α-In2Se3-type monolayer of Ga2Se3 at the transition state of uniform polarization reversal, the polar form is taken with its fourfold metal below and sixfold above, doped by two symmetric gates, carriers at 300 K, atoms held fixed
functional: LDA
remark: not checked against measurements
electronic free energy relative to its polar form with 10×10¹³ holes per cm²: 26.70 meV per 5-atom cell
electronic free energy relative to its polar form with 3×10¹³ holes per cm²: 69.90 meV per 5-atom cell
electronic free energy relative to its polar form with 1×10¹³ holes per cm²: 85.50 meV per 5-atom cell
electronic free energy relative to its polar form with no carriers: 93.81 meV per 5-atom cell
electronic free energy relative to its polar form with 1×10¹³ electrons per cm²: 97.38 meV per 5-atom cell
electronic free energy relative to its polar form with 3×10¹³ electrons per cm²: 104.36 meV per 5-atom cell